First-principles data

RPBE on rescaled r2SCAN geometries run on Al3Ti (I4/mmm, No. 139), one H atom captured by the Ti monovacancy, H with 1 Ti and 3 Al neighbors, including Ti vacancy formation, chemical potentials from gaseous H2 for H and the pure element for Ti (remark: not checked against measurements; a site further from the vacancy may bind it more) finished: heat of solution without zero-point correction = 2.75 eV, E_sol incl. r2SCAN ZPE = 2.79 eV
RPBE on r2SCAN geometries run on Ti2N (P42/mnm, No. 136), tungsten interstitial (remark: not checked against measurements; it pushes an atom of Ti off its site) finished: dissolution energy of W, referenced to bulk W = 6.31 eV
RPBE on r2SCAN geometries run on ScAl3 (Pm-3m, No. 221), tantalum on the aluminum site (remark: not checked against measurements) finished: heat of solution of tantalum (references: bulk Ta and bulk Al) = 1.13 eV
PBE0-D3(BJ) on r2SCAN+rVV10 geometries run on low-density SiO2 glass, one Kr atom, at the minimum-energy site of one simulation cell, centre 3.49 Å from the closest atom of the guest-free glass, closest contact Kr···O = 3.51 Å (remark: not checked against measurements; the glass is a bond-switching model) finished: incorporation energy E_inc (free-gas reference, negative means bound) = -0.29 eV
PBEsol on rescaled r2SCAN geometries run on TiN (Fm-3m), interstitial He, most stable site, He next to 4 N and 4 Ti, He taken from He gas (remark: not checked against measurements) finished: heat of solution without zero-point correction = 4.99 eV, E_sol incl. r2SCAN ZPE = 5.14 eV
r2SCAN on r2SCAN+rVV10 geometries run on Si4O5N2 in the amorphous state, one Kr atom, at the minimum-energy site of one simulation cell, centre 2.63 Å from the closest atom of the guest-free glass, closest contact Kr···O = 2.85 Å (remark: not checked against measurements; a learned potential made the glass) finished: incorporation energy E_inc (free-gas reference, negative means bound) = 0.47 eV
r2SCAN+rVV10 on rescaled r2SCAN geometries run on CuAl2 (I4/mcm), interstitial Cl, most stable site, Cl next to 4 Al, Cl taken from HCl with release of H2 (remark: not checked against measurements) finished: heat of solution without zero-point correction = 2.06 eV, E_sol incl. r2SCAN ZPE = 2.05 eV
r2SCAN+rVV10 run on amorphous SiOCN with 11% H (modelled as Si40O40N18C10H14), one NO molecule, at one cell's lowest site, centred 2.82 Å from the nearest atom of the undisturbed glass, closest contact O to H 2.72 Å (remark: not checked against measurements; the glass is a bond-switching model; the search can miss sites where the gas takes an electron or reacts) finished: incorporation energy E_inc (free-gas reference, negative means bound) = -0.35 eV, zero-point energy (ZPE) contribution to the energy of solution = 0.02 eV